When a P-for-C substitution (next to 4 Mo and 2 W) in ordered W₀.₅Mo₀.₅C [Pmm2] (12.5% P) is calculated with PBEsol, the DOS within ~0.4 eV of EF is 0.190 states/eV per atom.
We ran r2SCAN on a neutral Ge vacancy (next to 4 Sn) in ordered Sn₀.₅Ge₀.₂₅Si₀.₂₅ [P3m1] (32-atom cell) and found that its DOS within ~0.4 eV of EF is 0.235 states/eV per atom.
When Pd₆Si₂Ge [P-6] is calculated with WC, the DOS within ~0.4 eV of EF is 0.229 states/eV per atom.
When a S-for-N substitution in rock-salt hafnium nitride [Fm-3m] (1 in 16) is calculated with r2SCAN, the DOS within ~0.4 eV of EF is 0.289 states/eV per atom.